{"formula": "Co3 Nb1 Si2", "sg": "P4/mmm, no. 123", "xc": "DFT-r2SCAN", "density of states within about 0.2 eV of the Fermi energy [states/eV per atom]": 0.409, "spin polarization near the Fermi level [%]": 42.98, "maximum local spin moment [Bohr magnetons]": 0.660}
{"formula": "CoIrSb2O8", "sg": "P-1", "case": "-0.75% biaxial strain in the (010) plane", "xc": "DFT-r2SCAN", "longest O–neighbour distance in the first coordination sphere [angstrom]": 2.097, "(010) out-of-plane strain [%]": 0.555}